{"compound": "amorphous HfO2 with 6.7 OH per nm²", "system": "HfCl4 adsorbed on a full inhibitor layer of pinacolborane (bound by HBpin + H* → BC6H12O2* + H2; 3.3 per nm²), less one molecule per cell,, 1.19 nm² cell, gas at 10 Pa", "method": "transition-state theory on optB88-vdW//r²SCAN+rVV10", "remark": "not checked against measurements; it binds more strongly between the inhibitors; one patch of a glass that a learned potential made; with estimated vibrations", "log10 of the equilibrium fractional coverage by the intact molecule, ignoring reactions (250 °C)": -5.8}
{"compound": "clean (111) facet of Cu", "system": "trihydrido(trimethylamine)aluminium adsorbed on a full inhibitor layer of butanethiol (bound by BuSH → C4H9S* + ½ H2; 6.1 per nm²), supercell area 1.48 nm², p_gas = 10 Pa", "method": "transition-state theory on rev-vdW-DF2//r²SCAN+rVV10", "remark": "not checked against measurements; with estimated vibrations", "log10 of the equilibrium fractional coverage by the intact molecule, ignoring reactions (250 °C)": -10.6}